Compound; Space group; System; Theory; Calculated VBM–CBM gap [eV]; observed
perovskite KTaO3; -; at 5 GPa; PBEsol; 2.1; KTaO3 (Pm-3m): band gap = 3.5 eV (n-type)
SrGaSnH; P3m1; uniaxial strain ∥ [0001]: +3%; r²SCAN; 0.7; -